Within DFT-PBEsol, LiAlSe2 in Fdd2 is found to have a median photon energy hν for optical transitions of 5.886 eV.